{"formula": "Ge5SiN8", "sg": "#82", "case": "-2.4% (001) biaxial strain", "xc": "PET-MAD-S 1.6 (machine-learned potential)", "energy relative to the unstrained cell [meV/atom]": 11.05, "mean in-plane stress, positive in tension [GPa]": -6.684}
{"formula": "Hf3ZrSe8", "sg": "#10", "xc": "PBE+D3(BJ)", "lattice constant a [Å]": 6.068, "lattice constant b [Å]": 7.448, "lattice constant c [Å]": 6.442, "density [g/cm³]": 7.178, "mean distance to the nearest neighbour [Å]": 2.670, "β of the conventional cell [°]": 90.03}